Simulation summary

formula & system & functional & remark & result \\
\hline
clean rutile SnO$_2$ (110) surface & ordered monolayer of the carboxylic acid C7H5F9O2 (R-COOH → RCOO* + H*, R = 1H,1H,2H,2H-perfluorohexyl, H* on a surface anion), 3.11 molecules per square nanometre, with 2 in the computational cell & optB88-vdW on rev-vdW-DF2 geometries & this kind of calculation missed its lab check; sensitive to the slab's thickness; such changes were mostly too negative & vacuum level shift ΔE$_{vac}$ on coating, excluding band bending -0.15 eV \\
bare ZrN(100) & ordered monolayer of the amine C12H27N (R-NH2 → RNH2*, R = dodecyl), 4.77 molecules per nm², 1 per cell & rev-vdW-DF2 & this kind of calculation missed its lab check; such changes were mostly too negative; its size may be too small, as electrons can leak through the layer & coating-induced work function change -1.11 eV \\
clean Pt(111) & ordered monolayer of the phosphonic acid C11H25O3P (R-PO(OH)2 → RPO3H* + ½ H2, R = undecyl), 4.28 molecules per square nanometre, with 2 in the computational cell & BEEF-vdW on rev-vdW-DF2 geometries & this kind of calculation missed its lab check; such changes were mostly too negative & coating-induced work function change -1.68 eV \\
clean Al(111) & ordered monolayer of the thiol C11H25NS (R-SH → RS* + ½ H2, R = 11-aminoundecyl), 4.15 molecules per square nanometre, with 2 in the computational cell & BEEF-vdW on rev-vdW-DF2 geometries & this kind of calculation missed its lab check; such changes were mostly too negative; a thicker slab binds a little more weakly & coating-induced work function change -1.35 eV \\
clean Ni(111) & ordered monolayer of the carboxylic acid C12H24O2 (R-COOH → RCOO* + ½ H2, R = undecyl), 5.5 molecules per square nanometre, with 2 in the computational cell & rev-vdW-DF2 & this kind of calculation missed its lab check; such changes were mostly too negative & coating-induced work function change -1.51 eV \\
clean MgO(100) surface & ordered monolayer of the thiol C10H5F17S (R-SH → RS* + H*, R = 1H,1H,2H,2H-perfluorodecyl, H* on a surface anion), 3.79 molecules per square nanometre, with 2 in the computational cell & optB88-vdW on rev-vdW-DF2 geometries & this kind of calculation missed its lab check; such changes were mostly too negative; protons moved, so the layer isn't quite the equation's product & vacuum level shift ΔE$_{vac}$ on coating, excluding band bending 2.10 eV \\
clean Ag(111) & ordered monolayer of the sulfonic acid C10H5F17O3S (R-SO3H → RSO3* + ½ H2, R = 1H,1H,2H,2H-perfluorodecyl), 2.78 molecules per square nanometre, with 1 in the computational cell & optB88-vdW on rev-vdW-DF2 geometries & this kind of calculation missed its lab check; such changes were mostly too negative; noisy by about 0.05 eV & coating-induced work function change 0.95 eV \\
bare tetragonal SrTiO3(001), TiO2-ended & ordered monolayer of the phosphonic acid C10H6F17O3P (R-PO(OH)2 → RPO3H* + H*, R = 1H,1H,2H,2H-perfluorodecyl, H* on a surface anion), 2.2 molecules per square nanometre, with 2 in the computational cell & rev-vdW-DF2 & this kind of calculation missed its lab check; such changes were mostly too negative & vacuum level shift ΔE$_{vac}$ on coating, excluding band bending -0.02 eV \\
bare Au(111) & ordered monolayer of the carboxylic acid C8H8O2 (R-COOH → RCOO* + ½ H2, R = benzyl), 3.43 molecules per nm², 1 per cell & rev-vdW-DF2 & this kind of calculation missed its lab check; such changes were mostly too negative; without the herringbone reconstruction & coating-induced work function change -0.67 eV \\
hydroxylated α-Al$_2$O$_3$(1$\bar{1}$02) (terminal OH: 4.1 per nm², bridging OH: 4.1 per nm²) & ordered monolayer of the aminosilane C10H17NSi (O-H* + R-SiMe2(NMe2) → O-SiMe2R* + HNMe2, R = phenyl), 2.05 molecules per square nanometre, with 1 in the computational cell & BEEF-vdW on rev-vdW-DF2 geometries & this kind of calculation missed its lab check; such changes were mostly too negative & vacuum level shift ΔE$_{vac}$ on coating, excluding band bending 0.04 eV \\
clean rutile TiO$_2$ (110) surface & ordered monolayer of the carboxylic acid C8H8O2 (R-COOH → RCOO* + H*, R = benzyl, H* on a surface anion), 2.61 molecules per square nanometre, with 1 in the computational cell & rev-vdW-DF2 & this kind of calculation missed its lab check; sensitive to the slab's thickness; such changes were mostly too negative & vacuum level shift ΔE$_{vac}$ on coating, excluding band bending -1.76 eV \\
clean rutile GeO$_2$ (110) surface & ordered monolayer of the amine C6H7N (R-NH2 → RNH2*, R = phenyl), 4.2 molecules per square nanometre, with 3 in the computational cell & optB88-vdW on rev-vdW-DF2 geometries & this kind of calculation missed its lab check; sensitive to the slab's thickness; such changes were mostly too negative; not every molecule is bonded to the surface & vacuum level shift ΔE$_{vac}$ on coating, excluding band bending -2.44 eV \\
clean β-Ga$_2$O$_3$(010) & ordered monolayer of the amine C18H39N (R-NH2 → RNH2*, R = octadecyl), 2.91 molecules per square nanometre, with 2 in the computational cell & rev-vdW-DF2 & this kind of calculation missed its lab check; such changes were mostly too negative; includes a rearrangement of the surface & vacuum level shift ΔE$_{vac}$ on coating, excluding band bending -1.77 eV \\
bare Ir(111) & ordered monolayer of the carboxylic acid C12H25NO2 (R-COOH → RCOO* + ½ H2, R = 11-aminoundecyl), 4.49 molecules per nm², 2 per cell & r²SCAN+rVV10 on rev-vdW-DF2 geometries & this kind of calculation missed its lab check; such changes were mostly too negative & coating-induced work function change -2.36 eV \\
clean AlN(10$\bar{1}$0) surface & ordered monolayer of the thiol C12H23F3S (R-SH → RS* + H*, R = 12,12,12-trifluorododecyl, H* on a surface anion), 3.24 molecules per square nanometre, with 1 in the computational cell & optB88-vdW on rev-vdW-DF2 geometries & this kind of calculation missed its lab check; such changes were mostly too negative & vacuum level shift ΔE$_{vac}$ on coating, excluding band bending -0.01 eV \\
clean NiAl(110) surface & ordered monolayer of the phosphonic acid C8H19O3P (R-PO(OH)2 → RPO3H* + ½ H2, R = octyl), 3.46 molecules per square nanometre, with 2 in the computational cell & r²SCAN+rVV10 on rev-vdW-DF2 geometries & this kind of calculation missed its lab check; such changes were mostly too negative & coating-induced work function change -1.77 eV \\
clean wz-ZnO(10$\bar{1}$0) surface & ordered monolayer of the thiol C2H6S (R-SH → RS* + H*, R = ethyl, H* on a surface anion), 4.47 molecules per square nanometre, with 3 in the computational cell & BEEF-vdW on rev-vdW-DF2 geometries & this kind of calculation missed its lab check; such changes were mostly too negative & vacuum level shift ΔE$_{vac}$ on coating, excluding band bending -0.71 eV \\
bare WC(0001), ending in W & ordered monolayer of the amine C4H11N (R-NH2 → RNH2*, R = butyl), 3.9 molecules per square nanometre, with 2 in the computational cell & BEEF-vdW on rev-vdW-DF2 geometries & this kind of calculation missed its lab check; such changes were mostly too negative & coating-induced work function change -2.50 eV \\
clean Ru(0001) & ordered monolayer of the phosphonic acid C6H6F9O3P (R-PO(OH)2 → RPO3H* + ½ H2, R = 1H,1H,2H,2H-perfluorohexyl), 2.27 molecules per square nanometre, with 1 in the computational cell & r²SCAN+rVV10 on rev-vdW-DF2 geometries & this kind of calculation missed its lab check; such changes were mostly too negative & coating-induced work function change -1.74 eV \\
clean Rh(111) & ordered monolayer of the carboxylic acid C7H6O2 (R-COOH → RCOO* + ½ H2, R = phenyl), 4.02 molecules per square nanometre, with 2 in the computational cell & r²SCAN+rVV10 on rev-vdW-DF2 geometries & this kind of calculation missed its lab check; such changes were mostly too negative & coating-induced work function change -1.62 eV \\
bare hexagonal La2O3(0001) & ordered monolayer of the amine C8H19N (R-NH2 → RNH2*, R = octyl), 3.74 molecules per nm², 2 per cell & rev-vdW-DF2 & this kind of calculation missed its lab check; such changes were mostly too negative & vacuum level shift ΔE$_{vac}$ on coating, excluding band bending -1.15 eV \\
clean Cu(100) & ordered monolayer of the carboxylic acid C7H5F9O2 (R-COOH → RCOO* + ½ H2, R = 1H,1H,2H,2H-perfluorohexyl), 2.25 molecules per square nanometre, with 1 in the computational cell & BEEF-vdW on rev-vdW-DF2 geometries & this kind of calculation missed its lab check; such changes were mostly too negative & coating-induced work function change 0.11 eV \\
bare TiN(100) & ordered monolayer of the carboxylic acid C12H22O2 (R-COOH → RCOO* + ½ H2, R = undec-10-enyl), 3.74 molecules per nm², 1 per cell & rev-vdW-DF2 & this kind of calculation missed its lab check; such changes were mostly too negative & coating-induced work function change 0.43 eV \\
clean RuAl(110) surface & ordered monolayer of the amine C10H6F17N (R-NH2 → RNH2*, R = 1H,1H,2H,2H-perfluorodecyl), 3.19 molecules per square nanometre, with 2 in the computational cell & BEEF-vdW on rev-vdW-DF2 geometries & this kind of calculation missed its lab check; r2SCAN+rVV10's magnetism here may be an artefact; such changes were mostly too negative & coating-induced work function change -1.00 eV \\